First-principles data

formula & space group & system & method & result \\
\hline
D019 WIr3 & P63/mmc & Mg substituting for Ir, 1 in 18 & vdW-DF3-opt1 & density of states within about 0.4 eV of the Fermi energy 0.591 states/eV per atom \\
V$_{8}$W$_{5}$ & R$\bar{3}$m & neutral vacant W site (6-fold site), simulation box of 52 atoms & optB88-vdW & density of states within about 0.4 eV of the Fermi energy 1.020 states/eV per atom \\
ordered Hf$_{4.5}$Ti$_{0.5}$In & P4/mmm & - & HISS & density of states within about 0.4 eV of the Fermi energy 0.769 states/eV per atom \\
NiGe & P4/nmm & substitutional Pt impurity at the Ni site, sublattice concentration 1/16 & DFT (PBEsol) & density of states within about 0.4 eV of the Fermi energy 0.338 states/eV per atom \\
Hf2Zr2C3O & R-3m & neutral C vacancy (next to 6 Hf), 32-atom cell & DFT (PBEsol) & density of states within about 0.4 eV of the Fermi energy 0.273 states/eV per atom \\
Mo$_{2}$W$_{2}$Pd$_{7}$Pt & Pmm2 & - & DFT-LDA & density of states within about 0.4 eV of the Fermi energy 0.618 states/eV per atom \\
SrPdAg$_{4}$ & P$\bar{6}$m2 & neutral vacant Sr site, simulation box of 36 atoms & HSE06 hybrid DFT & density of states within about 0.4 eV of the Fermi energy 0.229 states/eV per atom \\
Nb$_{2}$W$_{4}$Mo$_{3}$ & P$\bar{3}$m1 & neutral W antisite on the Mo site (next to 8 W), simulation box of 36 atoms & DFT (PBEsol) & density of states within about 0.4 eV of the Fermi energy 0.477 states/eV per atom \\
Ta$_{2}$WRu & Fm$\bar{3}$m & neutral vacant W site, simulation box of 32 atoms & rSCAN & density of states within about 0.4 eV of the Fermi energy 0.378 states/eV per atom \\
FeCoNiB$_{3}$ & Cm & substitutional Li impurity at the Ni site (site 2 of 2), sublattice concentration 1/6 & BEEF-vdW & density of states within about 0.4 eV of the Fermi energy 0.477 states/eV per atom; spin polarisation of the electronic states near the Fermi level -7.44 %; net magnetic moment of the simulation cell (spin only) 6.493 μ_B; maximum local spin moment 1.278 μ_B \\
Zr$_{2}$Ti$_{6}$Si$_{7}$Ge & Cm & neutral vacant Si site (site 4 of 5), simulation box of 32 atoms & DFT (PBEsol) & density of states within about 0.4 eV of the Fermi energy 0.519 states/eV per atom \\
Y$_{2}$CuTe & P2$_{1}$/m & substitutional Co impurity at the Cu site, sublattice concentration 1/8 & HSE06 hybrid DFT & density of states within about 0.4 eV of the Fermi energy 0.490 states/eV per atom \\
LaFe2AsN & Cmcm & - & r2SCAN meta-GGA & density of states within about 0.4 eV of the Fermi energy 0.667 states/eV per atom; G$_{Hill}$ 86.22 GPa; Young's modulus (Voigt–Reuss–Hill average) 219.3 GPa; ν$_{H}$ 0.272; longitudinal wave speed c$_{L}$ in a polycrystal 5.909 km/s; transverse elastic wave velocity in the polycrystal 3.307 km/s \\
Zr$_{3}$FeAl$_{3}$Si$_{2}$ & P31m & neutral Fe antisite on the Si site, simulation box of 27 atoms & vdW-DF3-opt2 & density of states within about 0.4 eV of the Fermi energy 0.506 states/eV per atom \\
Ti$_{7}$CuAl$_{6}$ & P2/m & - & DFT (PBEsol) & density of states within about 0.4 eV of the Fermi energy 0.924 states/eV per atom \\
Ti$_{2}$Sn$_{2}$SSe$_{7}$ & P1 & neutral vacant Se site (site 4 of 5), simulation box of 36 atoms & r²SCAN+D3(BJ) & density of states within about 0.4 eV of the Fermi energy 0.249 states/eV per atom \\